First-principles data

| compound | symmetry | case | method | result |
|---|---|---|---|---|
| CaHf15Si16 | Cm | - | r2SCAN | mass per unit volume 9.57 g/cm3; energy above the convex hull of competing phases 39 meV per atom; cohesive energy per atom 6.18 eV per atom; N(EF) 0.28 per eV per atom |
| NiZnSb2 | P-3m1 | (02-21) surface, no spin | r2SCAN | work function Φ 4.49 eV |
| K2MgSnO4 | I-4 | - | r2SCAN | computed bandgap 3.40 eV |
| Cd2Sb3Br | C2/c | - | HSE06 | computed bandgap 1.37 eV |